HSE06 predicts that a tungsten interstitial in wurtzite GaN [P6_3mc] (spin-1/2 center with charge +1, near-Cs symmetry) has a net spin on all the Ga atoms of 0.15 electrons, a net spin on all the N atoms of 0.22 electrons and a net spin on all the W atoms of 0.63 electrons.